the sixth transition state in the aqueous oxidation of the In-P bond of In(OH)2(H2O)-PH2 (a cluster model of InP) by H2O2 (2 further explicit waters, etchant at 1 mol/L, multistep oxidation; at this point: In-P breaks and H transfer) was studied in B3LYP-D4/C-PCM, where its distance between the central In and the leaving P equals 3.452 Å and its imag. freq. (abs. value) equals 46 cm-1.